First-principles data

formula & symmetry & case & functional & remark & result \\
\hline
Nb2Mo6CN7 & P3m1 & - & PBEsol & - & average DOS within approximately ±0.4 eV of the Fermi level 0.325 states/eV per atom; G_VRH 246.9 GPa; VRH Young's modulus 605.4 GPa; C11 642.4 GPa; C12 197.1 GPa; C13 210.6 GPa \\
Mg3CdCu6Si2 & P3m1 & - & TM & doubtful & average DOS within approximately ±0.4 eV of the Fermi level 0.224 states/eV per atom \\
Mn5Si3-type Zr5Si3 & - & Pb replacing Si (Pb_Si), x_Pb = 16.7% & LDA & - & average DOS within approximately ±0.4 eV of the Fermi level 0.583 states/eV per atom \\
NbW2S3Te3 & Cm & As replacing S (As_S) (site 2 of 3), substitution level 1/9 & r2SCAN+rVV10+SOC & - & average DOS within approximately ±0.4 eV of the Fermi level 0.322 states/eV per atom \\
Y6Bi2Sb3Te & P-1 & - & r²SCAN & - & average DOS within approximately ±0.4 eV of the Fermi level 0.212 states/eV per atom \\
Ni3InSn5 & P6/mmm & neutral Sn monovacancy (V_Sn) (next to 6 Ni), cell size N_atoms = 27 & HSEsol & - & average DOS within approximately ±0.4 eV of the Fermi level 0.430 states/eV per atom \\
MoGeSi & P4/nmm & neutral Si monovacancy (V_Si), cell size N_atoms = 24 & LDA & - & average DOS within approximately ±0.4 eV of the Fermi level 0.360 states/eV per atom \\
TiTa6W5 & Immm & neutral Ta monovacancy (V_Ta) (next to 1 Ti and 7 W), cell size N_atoms = 24 & r2SCAN+SOC & - & average DOS within approximately ±0.4 eV of the Fermi level 0.913 states/eV per atom \\
Ru2RhAl3 & P4/mmm & - & r2SCAN+SOC & - & average DOS within approximately ±0.4 eV of the Fermi level 0.551 states/eV per atom \\
ordered Sn0.3Ge0.7 & Imm2 & - & r²SCAN & - & average DOS within approximately ±0.4 eV of the Fermi level 0.068 states/eV per atom \\
A15 Ta3Pt & - & - & r²SCAN & - & average DOS within approximately ±0.4 eV of the Fermi level 0.954 states/eV per atom \\
Ca2PdAl3 & P63/mmc & Sr replacing Ca (Sr_Ca), substitution level 1/12 & HSE06 & - & average DOS within approximately ±0.4 eV of the Fermi level 0.327 states/eV per atom \\
FeRhNi6 & P-6m2 & neutral antisite Rh on the Ni sublattice (Rh_Ni) (site 2 of 2), cell size N_atoms = 24 & PBEsol & - & average DOS within approximately ±0.4 eV of the Fermi level 1.192 states/eV per atom; spin polarisation near the Fermi level -45.97 %; net spin magnetization integrated over the cell 22.67 μ_B; largest on-site spin moment 2.938 μ_B \\
Sc6InS4 & P21/m & - & r2SCAN+D3(BJ) & - & average DOS within approximately ±0.4 eV of the Fermi level 0.552 states/eV per atom \\
Sr8PtBi5 & I-4 & - & HSE06 & - & average DOS within approximately ±0.4 eV of the Fermi level 0.475 states/eV per atom \\
cubic Laves phase GdIr2 & - & Zr replacing Gd (Zr_Gd), substitution level 1/8 & HSE06 & - & average DOS within approximately ±0.4 eV of the Fermi level 0.525 states/eV per atom; spin polarisation near the Fermi level 8.41 %; net spin magnetization integrated over the cell 49.6 μ_B; largest on-site spin moment 7.161 μ_B \\
BaSrGa2Al2 & P4mm & neutral Ga monovacancy (V_Ga) (site 2 of 2), cell size N_atoms = 24 & HSE06 & - & average DOS within approximately ±0.4 eV of the Fermi level 0.357 states/eV per atom \\
CrTi2Ge2 & P4/mbm & - & PBEsol & - & average DOS within approximately ±0.4 eV of the Fermi level 0.603 states/eV per atom \\
CaY2Cu & P4/mmm & - & PBEsol & - & average DOS within approximately ±0.4 eV of the Fermi level 1.256 states/eV per atom \\
Ta2Se & P4/nmm & - & HSE06 & - & average DOS within approximately ±0.4 eV of the Fermi level 0.495 states/eV per atom \\
Ti10Ga3As3 & P-62m & - & LDA & - & average DOS within approximately ±0.4 eV of the Fermi level 0.820 states/eV per atom \\
NbPd2 & Immm & - & r2SCAN+SOC & - & average DOS within approximately ±0.4 eV of the Fermi level 0.604 states/eV per atom \\
Ca2PdIn & P4/mmm & Hg replacing In (Hg_In), substitution level 1/8 & HSE06 & - & average DOS within approximately ±0.4 eV of the Fermi level 0.417 states/eV per atom \\
TaW4MoN6 & P3m1 & - & rev-vdW-DF2 & - & average DOS within approximately ±0.4 eV of the Fermi level 0.669 states/eV per atom \\